With transition-state theory on optB88-vdW//r2SCAN+rVV10 (no better than guessing on published processes), we obtain for the initial uptake of RuO4 after the inhibitor (dimethylamino)dimethyl(octyl)silane (100 Pa; a layer with a one-molecule gap in each cell wherever it stays, which leaves SiOCH with none) on bare Cu(111) versus methylated amorphous SiO2 (a model of SiOCH), with 2.8 Si-CH3 and 1.4 OH per nm² (precursor partial pressure 10 Pa) (remark: r2SCAN+rVV10 missed its lab check on sticking probabilities; first steps on ideal surfaces, not a film's selectivity; one patch of a glass that a learned potential made; the slab may have a lower form; this approach missed its lab check on selectivity; uptake on Cu(111) may be too high; uptake on SiOCH may be too low) a log10 of the uptake rate on Cu(111) over that on SiOCH (150 °C) of 12.0, a log10 of the uptake rate on Cu(111) over that on SiOCH (250 °C) of 10.5 and a log10 of the uptake rate on Cu(111) over that on SiOCH (350 °C) of 9.5.